Calculated properties

| crystal | space group | system | functional | remark | volume [Å³ per atom] |
|---|---|---|---|---|---|
| GaRh2As | Pmc2_1 | - | hybrid DFT (HSE06) | - | 15.1 |
| Nb2AsP | Cm | +1.5% uniaxial strain along [001] | SevenNet-0 (machine-learned potential) | - | 17.2 |
| FeNi2Nb | P4/mmm | - | rVV10 | - | 13.2 |
| Pt3MoTi4 | P4/mmm | - | DFT (PBEsol) | - | 15.3 |
| CaPb2NSb | P4/mmm | - | DFT (LDA) | - | 23.1 |
| MgRh4Al3 | Cmmm | - | DFT (PBEsol) | - | 13.4 |
| Sn4S3Se | Amm2 | at 6 GPa | r2SCAN+rVV10 | - | 22.0 |
| Bi2Al3AgSe2 | P-4m2 | at 1 GPa | DFT (r2SCAN) | - | 27.7 |
| VTiMnTe4 | Cm | - | DFT (PBEsol) | not the ground state | 22.2 |
| Mo2TaTiO6 | R3 | - | DFT (r2SCAN) | doubtful: a missing or small moment may come from starting with too little spin, or none | 10.9 |
| YbPd2Pt | P4/mmm | - | SevenNet-0 (machine-learned potential) | - | 17.0 |
| PdPtSi4 | R-3m | - | PET-OMat-S (machine-learned potential) | - | 16.4 |